According to r2SCAN on HSE06 geometries, the Au_Si defect in 3C-carborundum (3C polytype, charge -2, spin 1/2, about Cs symmetry, nucleus: C with 3 Si at 1.82 to 1.84 Å and 1 Au at 2.14 Å, with the most spin) has a net spin on the atom (in its Voronoi cell) of 0.297 electrons.
At the r2SCAN ΔSCF level, the metal atom (of those within 4 Å) whose 1s level changes most at interstitial H (charge +1) in amorphous indium zinc oxide with an atomic In:Zn ratio of 5:1 (remark: not checked against measurements; a learned potential made the glass; without the cell's charged background, about 0.2 eV higher per unit of positive charge; some sites include a lasting rearrangement of the glass) shows a core-level Zn 2p binding-energy shift (relative to its element's mean in the defect-free film, mean over 7 sites where that is Zn) of 0.18 eV, a core-level Zn 2p binding-energy shift (relative to its element's mean in the defect-free film, lowest of 7 sites where that is Zn) of -0.36 eV and a core-level Zn 2p binding-energy shift (relative to its element's mean in the defect-free film, highest of 7 sites where that is Zn) of 0.57 eV.
At the r2SCAN ΔSCF level, a Ga atom (with a share of the trapped electrons; neighbours O at 1.90, 1.96 and 1.96 Å; nearest metal Ga at 2.48 Å; 2.41 Å from the defect) at interstitial H (charge -1; as a hydroxyl; nearest metals Ga at 2.4 Å, Ga at 2.5 Å, In at 2.6 Å, Ga at 3.0 Å and Ga at 3.1 Å) in amorphous indium gallium oxide with an atomic In:Ga ratio of 1:5 (remark: not checked against measurements; a learned potential made the glass; metals trap two of the electrons, and in HSE06 such forms are almost never as stable as charge +1; without the cell's charged background, about 0.2 eV higher per unit of positive charge) shows a core-level Ga 2p binding-energy shift (relative to its element's mean in the defect-free film) of -0.28 eV.
According to hybrid DFT (HSE06), O at an interstitial site near the interface between (001)-oriented silicon and its SiO₂ overlayer in model 3 (bonded to 2 Si (charge 0) or 2 Si (charge -2), 0.1 Å into Si from interface 1) (remark: one site in one model; shallow levels aren't counted) has a stable charge across the gap of Si of 0.00 e.